Simulation summary

We ran DFT-PBE on Ti5SnC6 (space group C2/m) and found that its enthalpy of formation is -0.39 eV atom⁻¹.
When ordered MgGe0.5Si0.5N2 (space group P2_1) is calculated with PET-OMAD-S (machine-learned potential) (remark: without LO-TO splitting), the highest Γ-point phonon frequency is 885 cm-1.
When MoReS4 (space group P-6m2) is calculated with DFT (LDA), the electronic density of states near the Fermi level (within about 0.2 eV) is 0.560 states/eV per atom.
We ran GFN1-xTB (tight binding) on TaW2MoS8 (space group Pmm2) and found that its average volume per atom is 16.9 A^3/atom.
When pyrochlore bismuth stannate (space group Fd-3m) (+2% strain applied along the [001] axis) is calculated with MACE-MPA-0 (machine-learned potential), the strain-induced change in total energy is 3.419 meV atom⁻¹ and the axial stress under uniaxial loading (tensile positive) is 3.927 GPa.
When ordered Ge0.5Si0.5O2 (space group P-3m1) (under an applied pressure of 2 GPa) is calculated with HSE06@PBE, the calculated smallest direct gap is 5.789 eV.
When ordered In0.25Ga0.75N (space group P3m1) (under biaxial strain of +1% in the (0001) plane, other dimensions fixed) is calculated with GFN1-xTB (tight binding), the strain-induced change in total energy is 1.884 meV atom⁻¹ and the average in-plane stress (tensile positive) is 2.085 GPa.
We ran DFT-PBEsol on MoCrC2S2 (space group P2/m) and found that its average volume per atom is 12.9 A^3/atom.
We ran DFT-PBEsol on ordered Ga0.5In0.5As (space group P4/mmm) and found that its crystal density is 6.685 g/cc, its average nearest-neighbor distance is 2.783 Å, its a is 3.569 Å, its cell length c is 6.520 Å and its mean Ga-site bond distance (CN = 14) is 3.101 Å.
We ran CHGNet 0.3.0 (machine-learned potential) on CoNiSi4 (space group P4/mmm) (under biaxial strain of +3% in the (001) plane, other dimensions fixed) and found that its strain-induced change in total energy is 22.39 meV atom⁻¹ and its average in-plane stress (tensile positive) is 7.294 GPa.
We ran DFT-PBEsol on ordered Mg0.5Zn0.5SiN2 (space group Pc) (+1.2% strain applied along the [010] axis) and found that its hole effective mass (harmonic mean over directions) is 1.128 mₑ, its strain-induced change in total energy is 1.160 meV atom⁻¹ and its axial stress under uniaxial loading (tensile positive) is 3.305 GPa.
When zinc-blende gallium nitride (space group F-43m) (under biaxial strain of +1.5% in the (001) plane, other dimensions fixed) is calculated with Tersoff (force field), the strain-induced change in total energy is 7.034 meV atom⁻¹ and the average in-plane stress (tensile positive) is 6.390 GPa.